Formula; Symmetry; Functional; Result; experiment
Ba2RhPt; Amm2; r²SCAN; mean ε2 over 800–2500 nm (interband only, no Drude term) 9.8; -
Pb5S2I6; C2/m; HSE06; calculated energy band gap 2.45 eV; optical gap 2.0 eV (approximate value, reflection spectra)